According to at 0 K, r2SCAN, LiAgAl2Te4 (I-4, #82) has a largest linear electro-optic coefficient at constant strain of 3.69 pm/V, a largest clamped electro-optic figure of merit n³r/ε with ε along the field of 7.20 pm/V and a constant-strain EO figure of merit n³r in the most favorable direction of 61.2 pm/V. According to at 0 K, r2SCAN, K2Ge2TaNbO10 (Pna21) has a largest linear electro-optic coefficient at constant strain of 20.33 pm/V, a constant-strain EO figure of merit n³r in the most favorable direction of 137.9 pm/V and a largest clamped electro-optic figure of merit n³r/ε with ε along the field of 5.18 pm/V. According to at 0 K, r2SCAN+rVV10, Sb2S5 (Ama2, #40) has a largest linear electro-optic coefficient at constant strain of 25.88 pm/V, a maximum clamped electro-optic figure of merit n³r of 484.1 pm/V and a maximum clamped electro-optic figure of merit n³r/ε (ε along the field) of 27.98 pm/V. At the at 0 K, r2SCAN+rVV10 level, KTlSe (Pmn21) shows a largest linear electro-optic coefficient at constant strain of 10.59 pm/V, a maximum clamped electro-optic figure of merit n³r of 167.6 pm/V and a maximum clamped electro-optic figure of merit n³r/ε (ε along the field) of 15.47 pm/V.